Computed values

ZrSnSi2O8 (Immm), -4.5% biaxial strain in the (001) plane, other dimensions held / PW91 (remark: doubtful: it includes the strain energy of another functional's geometry) / energy relative to the unstrained cell: 141.4 meV/atom